Compound  Space group  Method  Remark  Mixing energy relative to BeAlSiN₃ and BeAlSiP₃ in the Cc structure [meV/atom]
BeAlSiPN2  Cc  r2SCAN+D3(BJ)  doubtful: it includes the strain energy of another functional's geometry  216.6
Al₂Be₂N₃P₃Si₂  P1  optPBE-vdW  -  262.2